Calculated properties

With LDA, we obtain for Mg2ScGa3O8 (Cm) a theoretical E_g of 2.39 eV.

With GGA-PBE, we obtain for a sheet of NbS2 a D(E) averaged from about 0.4 eV below to about 0.4 eV above E_F of 0.518 states/eV per atom.

With GGA-PBEsol, we obtain for LaCN2Cl (P21/m) (+1.5% biaxial strain in the (001) plane) a theoretical minimum direct band gap of 3.522 eV.

With LDA, we obtain for W2MoS6 (P3m1) (+1.5% isotropic strain within the (0001) plane) a theoretical E_g of 0.55 eV.